Computed values

SnGeS$_{4}$ (P2/m, monoclinic) by PBE0@PBE => calculated band-gap energy 2.27 eV
In2Si2O7 (C2/m), neutral Si vacancy, 33-atom cell, from the pure elements by GGA-PBE => ΔE$_{f}$ 14.89 eV
Y$_{2}$ScInN$_{4}$ (Pmmm, orthorhombic) by GGA-PBE => cell parameter a 3.388 angstrom, unit-cell edge length b 4.752 angstrom, length of lattice vector c 6.756 angstrom
In$_{2}$PAs (P3m1, trigonal) by HSE06@PBE => calculated min. direct gap 0.750 eV
TiSTe (P3m1, trigonal), free-standing 2D crystal, 3 layers by GGA-PBEsol => workfunction 5.20 eV
alpha-AgGaO2 (R-3m), S substituting for O, 1 in 14 by GGA-PBEsol => energy of substitution 2.78 eV
Pt$_{4}$GeSi$_{3}$ (Pm, monoclinic), zinc substituting for silicon ($\mathrm{Zn_{Si}}$) (site 2 of 3), 1 in 12 by LDA => density of states within about 0.4 eV of the Fermi energy 0.246 states/eV per atom
PbCd5Se3S2Te (Cm) by HSE06@PBE => calculated band-gap energy 1.38 eV
Li$_{2}$HfMoO$_{6}$ (R3, rhombohedral), niobium substituting for molybdenum ($\mathrm{Nb_{Mo}}$), 1 in 4 by GGA-PBE => net spin magnetization integrated over the cell 0.999 Bohr magnetons, largest on-site spin moment 0.138 Bohr magnetons
ScIn$_{2}$AlO$_{6}$ (R3, rhombohedral), germanium substituting for indium ($\mathrm{Ge_{In}}$) (site 1 of 2), 25% Ge by GGA-PBEsol => net spin magnetization integrated over the cell 0.906 Bohr magnetons, largest on-site spin moment 0.161 Bohr magnetons
BaSnS2 (P21/c), (010) surface, 17.8 Å film by LDA => average nearest-neighbour interatomic distance 2.664 angstrom, film thickness measured between the outermost atomic centers 15.01 angstrom, minimum interatomic distance 2.488 angstrom
corundum-type indium sesquioxide, (0001)-oriented surface, 7.2 Å film by LDA => EA 5.25 eV [lab value: In2O3 (Ia-3): electron affinity 4.5 eV]
Ti$_{2}$MnFe$_{9}$N$_{3}$ (P$\bar{3}$m1, trigonal) by GGA-PBEsol => calculated band-gap energy 0.00 eV
GaAlO$_{3}$ (R3c, rhombohedral), silicon substituting for aluminum ($\mathrm{Si_{Al}}$), 1 in 8 by GGA-PBE (remark: doubtful: it includes the strain energy of another functional's geometry) => energy of substitution 3.32 eV
Hf2TiCN2 (I4/mmm), (110) surface, 8.9 Å film by r²SCAN+SOC => density of states within about 0.2 eV of the Fermi energy 0.220 states/eV per atom
copper germanium selenide (Cu$_{2}$GeSe$_{3}$) (Cm, monoclinic), bismuth substituting for germanium ($\mathrm{Bi_{Ge}}$), 1 in 5 by GGA-PBE => density of states within about 0.4 eV of the Fermi energy 0.236 states/eV per atom
HfSn, film with its surfaces parallel to the (11$\bar{2}$0) planes, about 8 Å thick, with Be for the outermost Hf by GGA-PBE => density of states within about 0.2 eV of the Fermi energy 0.715 states/eV per atom
hexagonal gallium(II) telluride (P6$_{3}$/mmc, hexagonal), free-standing 2D crystal, 2 layers by PBEsol+D3 => cleaving energy 0.33 J m-2
HfPdSi (Pnma, orthorhombic), (0 1 0)-oriented surface, 3.9 Å film by GGA-PBEsol => average nearest-neighbour interatomic distance 2.551 angstrom, film thickness measured between the outermost atomic centers 2.527 angstrom, minimum interatomic distance 2.484 angstrom
FeCoNi (Imm2, orthorhombic), (0 1 0)-oriented surface, 7.0 Å film by LDA => magnetic moment per atom 1.55 μ_B/atom
TlInBi2F8 (Cm) by GGA-PBEsol => calculated band-gap energy 3.25 eV
TaNbCN (R3m, rhombohedral), neutral tantalum-on-niobium antisite ($\mathrm{Ta_{Nb}}$), 28-atom cell by rev-vdW-DF2 => density of states within about 0.4 eV of the Fermi energy 0.307 states/eV per atom
ScNbInC (P6$_{3}$mc, hexagonal), (10$\bar{1}$0)-oriented surface, 11.3 Å film by GGA-PBE => workfunction 3.36 eV
ScBN$_{2}$ (C2/m, monoclinic), (1 1 0)-oriented surface, 7.8 Å film by BLYP => EA 2.26 eV